rocksalt PbSe, V_{Pb}[0] defect, lead-rich, 32 atoms/cell
functional: PET-OMat-S (machine-learned potential)
E_form: 1.9 eV

body-centered cubic Nb, N_{i}[0] defect, supercell size: 32 atoms, reference: pure elements
functional: GGA-PBEsol
E_form: -2.9 eV

rocksalt YAs in No. 225, Y_{i}[0] defect, yttrium-rich, 32 atoms/cell
functional: LAK
remark: doubtful: it includes the strain energy of another functional's geometry
E_form: 5.7 eV

ScAgS2 in No. 160, V_{Sc}[0] defect, supercell size: 28 atoms, reference: pure elements
functional: MACE-MPA-0 (machine-learned potential)
E_form: 6.8 eV

MoWS4 in No. 160, V_{Mo}[0] defect, supercell size: 24 atoms, reference: pure elements
functional: PET-OMat-S+D3(BJ) (machine-learned potential)
E_form: 6.6 eV

SnS2, V_{S}[0] defect in a sheet, tin-rich, 36 atoms/cell
functional: PET-OMat-S (machine-learned potential)
E_form: 1.0 eV

AlMgB4 in No. 71, V_{B}[0] defect, supercell size: 24 atoms, reference: pure elements
functional: GGA-PBEsol
E_form: 2.5 eV

Al2Zr4CO in No. 164, V_{Al}[0] defect, supercell size: 32 atoms, reference: pure elements
functional: GGA-PBEsol
E_form: 2.8 eV

Bi2Sb4Te9 in No. 1, V_{Bi}[0] defect (site 2 of 2), supercell size: 30 atoms, reference: pure elements
functional: DFT-LDA
remark: doubtful: it includes the strain energy of another functional's geometry
E_form: 2.1 eV

AlIn5P2As4 in No. 6, As_{P}[0] defect (next to 2 Al and 2 In), supercell size: 24 atoms, reference: pure elements
functional: PBE+D3(BJ)
remark: doubtful: it includes the strain energy of another functional's geometry
E_form: 0.0 eV

orthorhombic CuTe, V_{Cu}[0] defect, tellurium-rich, 32 atoms/cell
functional: PET-OMat-S (machine-learned potential)
remark: doubtful: it includes the strain energy of another functional's geometry
E_form: 0.4 eV

Mo3NbS5Se3 in No. 156, Se_{S}[0] defect (site 3 of 5), supercell size: 36 atoms, reference: pure elements
functional: SCAN
remark: doubtful: it includes the strain energy of another functional's geometry
E_form: 0.6 eV

ThCr2Si2-type Pd2BaAs2, B_{i}[0] defect, supercell size: 25 atoms, reference: pure elements
functional: MACE-MPA-0 (machine-learned potential)
E_form: 1.7 eV

Bi3Sb3Se4Te5 in No. 1, Bi_{Te}[0] defect (next to 1 Bi and 2 Sb), supercell size: 30 atoms, reference: pure elements
functional: r2SCAN+D3(BJ)
E_form: 0.7 eV

SnNiAg2 in No. 129, V_{Ag}[0] defect (13-fold site), supercell size: 32 atoms, reference: pure elements
functional: GGA-PBE
remark: doubtful: it includes the strain energy of another functional's geometry
E_form: 0.1 eV

HfZrBa2O6 in No. 123, V_{Ba}[0] defect, supercell size: 30 atoms, reference: pure elements
functional: GGA-PBEsol
E_form: 8.7 eV